Simulation summary

We ran DFT (PBEsol) on Ni at infinite dilution in beta-Ta (P42/mnm) and found that its enthalpy of solution of Ni substituting for Ta is -0.44 eV, its ΔH_sol(Ni on Ta site) at saturation is 0.33 eV and its volume change per Ni atom substituting for Ta is -8.6 Å3.